## TaMoIn6 (P4/mmm, #123), (100) plane strained biaxially by +1.5%, remaining dimensions unchanged
DFT-PBE results
remark: doubtful
mean density of states in a window of roughly ±0.2 eV centred on E_F: 0.313 states/eV per atom
spin polarisation in the vicinity of the Fermi level: 23.95 %

## V5CN4 (R-3m, #166), at 6 GPa
DFT-r2SCAN results
mean density of states in a window of roughly ±0.2 eV centred on E_F: 0.708 states/eV per atom

## TaRuAgCo (Pmmm, #47)
DFT-PBEsol results
mean density of states in a window of roughly ±0.2 eV centred on E_F: 0.646 states/eV per atom
Fermi velocity averaged over the Fermi surface: 2.722 10⁵ m/s
spin polarisation in the vicinity of the Fermi level: -67.16 %
largest atomic spin magnetic moment: 0.802 Bohr magnetons

## face-centered cubic Pd, biaxially strained by -2% in the (001) plane
DFT-PBEsol results
mean density of states in a window of roughly ±0.2 eV centred on E_F: 2.066 states/eV per atom
Fermi velocity averaged over the Fermi surface: 3.051 10⁵ m/s
E(ε) − E(0): 6.416 meV per atom
average in-plane normal stress (+ tensile, − compressive): -3.858 GPa

## PbSnNb2O6 (P4/mmm, #123)
DFT-PBEsol results
mean density of states in a window of roughly ±0.2 eV centred on E_F: 0.409 states/eV per atom

## MoReSe2Te2 (P3m1, #156)
LDA (VWN) results
mean density of states in a window of roughly ±0.2 eV centred on E_F: 0.623 states/eV per atom

## ZrSnSe4 (P-3m1, #164), constrained to the ZrSnS4 lattice
DFT (LDA) results
mean density of states in a window of roughly ±0.2 eV centred on E_F: 0.137 states/eV per atom

## IrCo5 (Cmmm, #65)
DFT-PBEsol results
mean density of states in a window of roughly ±0.2 eV centred on E_F: 1.438 states/eV per atom
spin polarisation in the vicinity of the Fermi level: -29.20 %
largest atomic spin magnetic moment: 1.527 Bohr magnetons

## CoAl (Cm, #8), (010) plane strained biaxially by +2%, remaining dimensions unchanged
DFT-PBEsol results
mean density of states in a window of roughly ±0.2 eV centred on E_F: 0.882 states/eV per atom
spin polarisation in the vicinity of the Fermi level: -31.47 %
largest atomic spin magnetic moment: 0.753 Bohr magnetons
average in-plane normal stress (+ tensile, − compressive): 7.193 GPa

## Mn2SbBi (P-6m2, #187)
DFT-PBE results
mean density of states in a window of roughly ±0.2 eV centred on E_F: 0.521 states/eV per atom
Fermi velocity averaged over the Fermi surface: 5.205 10⁵ m/s
spin polarisation in the vicinity of the Fermi level: 1.40 %
largest atomic spin magnetic moment: 3.467 Bohr magnetons

## Ca2CdZnSe4 (P4/mmm, #123)
DFT-PBEsol results
remark: doubtful
mean density of states in a window of roughly ±0.2 eV centred on E_F: 0.128 states/eV per atom

## FeCo2Si6 (P-3m1, #164), under uniaxial strain of +2% in the [0001] direction
DFT-PBEsol results
mean density of states in a window of roughly ±0.2 eV centred on E_F: 0.517 states/eV per atom
E(ε) − E(0): 2.736 meV per atom
σ_uniaxial (tensile > 0): 3.720 GPa

## PtMoTe4 (P2/m, #10), at 1 GPa
DFT-PBEsol results
mean density of states in a window of roughly ±0.2 eV centred on E_F: 0.684 states/eV per atom

## WSiC2 (R3m, #160), under uniaxial strain of +1.5% in the [0001] direction
PBE+SOC results
mean density of states in a window of roughly ±0.2 eV centred on E_F: 0.377 states/eV per atom
Fermi velocity averaged over the Fermi surface: 3.379 10⁵ m/s

## TiCo (Pm-3m, #221), biaxially strained by -1.5% in the (001) plane
DFT (LDA) results
mean density of states in a window of roughly ±0.2 eV centred on E_F: 1.357 states/eV per atom
Fermi velocity averaged over the Fermi surface: 3.097 10⁵ m/s
largest atomic spin magnetic moment: 0.000 Bohr magnetons

## Ag6GaSn (Pmm2, #25)
DFT-PBEsol results
mean density of states in a window of roughly ±0.2 eV centred on E_F: 0.268 states/eV per atom

## FeNi (R-3m, #166)
DFT-PBEsol results
remark: doubtful
mean density of states in a window of roughly ±0.2 eV centred on E_F: 0.841 states/eV per atom

## Ti2CSe2 (I4/mmm, #139)
rVV10 results
mean density of states in a window of roughly ±0.2 eV centred on E_F: 0.574 states/eV per atom
Voigt–Reuss–Hill shear modulus: 31.95 GPa
polycrystalline Young's modulus (Hill): 79.65 GPa
stiffness matrix element C11: 217.3 GPa
stiffness matrix element C12: 68.85 GPa
stiffness matrix element C13: 16.07 GPa

## LaAu2Si2 (I4/mmm, #139), constrained to the LaMn2Si2 lattice
DFT-PBE results
mean density of states in a window of roughly ±0.2 eV centred on E_F: 0.206 states/eV per atom

## TaVN2 (P3m1, #156), biaxially strained by -2% in the (0001) plane
DFT-PBE results
mean density of states in a window of roughly ±0.2 eV centred on E_F: 0.352 states/eV per atom
Fermi velocity averaged over the Fermi surface: 2.421 10⁵ m/s
E(ε) − E(0): 9.815 meV per atom
average in-plane normal stress (+ tensile, − compressive): -6.903 GPa

## InGa2N2As (P3m1, #156), biaxially strained by -2% in the (11-20) plane
DFT-PBEsol results
mean density of states in a window of roughly ±0.2 eV centred on E_F: 0.112 states/eV per atom
E(ε) − E(0): 8.671 meV per atom
average in-plane normal stress (+ tensile, − compressive): -4.397 GPa

## ScTaB4 (Pmmm, #47), biaxially strained by -1.5% in the (001) plane
DFT (LDA) results
mean density of states in a window of roughly ±0.2 eV centred on E_F: 0.115 states/eV per atom

## TiSe2 (P42/nmc)
GFN1-xTB (tight binding) results
remark: doubtful
mean density of states in a window of roughly ±0.2 eV centred on E_F: 1.926 states/eV per atom

## TiNbO4 (I-4m2, #119), biaxially strained by +1.2% in the (001) plane
RPBE results
mean density of states in a window of roughly ±0.2 eV centred on E_F: 0.562 states/eV per atom
spin polarisation in the vicinity of the Fermi level: 72.75 %
largest atomic spin magnetic moment: 0.465 Bohr magnetons

## SnSi3C2Ge2 (Pmm2, #25), biaxially strained by +1.6% in the (001) plane
GFN1-xTB (tight binding) results
mean density of states in a window of roughly ±0.2 eV centred on E_F: 0.169 states/eV per atom
E(ε) − E(0): 4.034 meV per atom
average in-plane normal stress (+ tensile, − compressive): 2.289 GPa

## MnFe3 (C2/m, #12)
DFT-r2SCAN results
mean density of states in a window of roughly ±0.2 eV centred on E_F: 0.783 states/eV per atom
Fermi velocity averaged over the Fermi surface: 3.584 10⁵ m/s
spin polarisation in the vicinity of the Fermi level: -56.90 %
largest atomic spin magnetic moment: 3.192 Bohr magnetons

## Ag2CuAl2 (Immm, #71), biaxially strained by +1% in the (001) plane
DFT-PBE results
mean density of states in a window of roughly ±0.2 eV centred on E_F: 0.298 states/eV per atom
E(ε) − E(0): 1.623 meV per atom
average in-plane normal stress (+ tensile, − compressive): 1.635 GPa

## Ag3Cu3Pb2 (Pmm2, #25)
DFT-PBEsol results
mean density of states in a window of roughly ±0.2 eV centred on E_F: 0.276 states/eV per atom

## Nd2AlGaO6 (R-3, #148), biaxially strained by +3% in the (0001) plane
DFT-PBEsol results
mean density of states in a window of roughly ±0.2 eV centred on E_F: 1.494 states/eV per atom
spin polarisation in the vicinity of the Fermi level: 100 %
largest atomic spin magnetic moment: 2.844 Bohr magnetons
E(ε) − E(0): 44.70 meV per atom
average in-plane normal stress (+ tensile, − compressive): 11.56 GPa

## TiSi (Cmmm, #65), under uniaxial strain of -0.8% in the [001] direction
LDA (VWN) results
mean density of states in a window of roughly ±0.2 eV centred on E_F: 0.609 states/eV per atom

## CoAgAl5 (Cm, #8)
DFT-PBE results
mean density of states in a window of roughly ±0.2 eV centred on E_F: 0.442 states/eV per atom

## TiSSe (P3m1)
r²SCAN+rVV10 results
mean density of states in a window of roughly ±0.2 eV centred on E_F: 0.131 states/eV per atom